Computed values

| crystal | space group | theory | average volume per atom [Å3/atom] |
|---|---|---|---|
| Rh2SrBaO6 | P3m1 | DFT (PBEsol) | 14 |
| Hg3STe2 | P3m1 | r2SCAN meta-GGA | 32 |
| ordered ZnS0.25Te0.75 | R3m | Stillinger-Weber (force field) | 26 |
| GaAl7P2As6 | Pmm2 | PET-MAD-S 1.6 (machine-learned potential) | 22 |